Calculated properties

Formula, Space group, Case, Method, Result
Sc2InGaN4, Pmm2, "+1% biaxial strain in the (001) plane, other dimensions held", DFT-PBE, computed E_g^dir 1.671 eV
hexagonal NiBNP, P-6m2, -1.2% biaxial strain in the (0001) plane, DFT (LDA), atomic volume 12.5 A^3/atom